orthorhombic ScHf$_{3}$Zr$_{2}$CuTe$_{2}$ in Amm2 by r²SCAN+rVV10 -> net magnetization 0.00 μ_B/atom